Within HSE06@PBE, a 2D sheet of tin(IV) sulfide (SnS2) is found to have an E_vac − E_CBM of 5.03 eV.
Within LAK, a 2D sheet of GeSSe (in the SnSSe lattice) is found to have an E_vac − E_CBM of 5.76 eV.
A 2D sheet of GeSc2Te4 (uniaxial strain of +2.4% parallel to the shortest primitive vector) was studied in WC, where its E_vac − E_CBM equals 4.56 eV.
Within DFT-LDA, a 2D sheet of ordered Hf0.5Ti0.5STe0.25Se0.75 (uniaxial strain of +1.5% parallel to the shortest primitive vector) (remark: doubtful) is found to have an E_vac − E_CBM of 5.57 eV.
A 2D sheet of Ga4N3Cl3 (uniaxial strain of +2% parallel to the shortest primitive vector) was studied in HSE06@PBE (remark: doubtful), where its E_vac − E_CBM equals 3.93 eV.
Within GGA-PBE, a 2D sheet of ordered Bi2Te1.5Se1.5 is found to have an E_vac − E_CBM of 4.77 eV.
A 2D sheet of lead(II) selenide (PbSe) was studied in LAK, where its E_vac − E_CBM equals 2.77 eV.
Within revPBE, a 2D sheet of boron antimonide (BSb) is found to have an E_vac − E_CBM of 3.92 eV.
Within GGA-PBE, a 2D sheet of molybdenum(VI) oxide (MoO3) (isotropic in-plane strain of +0.5%) is found to have an E_vac − E_CBM of 6.53 eV.
Within PBEsol+SOC, a 2D sheet of ordered Sb2Se0.5Te2.5 (isotropic in-plane strain of +2%) is found to have an E_vac − E_CBM of 4.99 eV.
A 2D sheet of lithium aluminum chloride (LiAlCl4) (in the LiGaCl4 lattice) was studied in HSE, where its E_vac − E_CBM equals 2.78 eV.
Within GGA-PBE, a 2D sheet of BiSbSe3 is found to have an E_vac − E_CBM of 5.01 eV.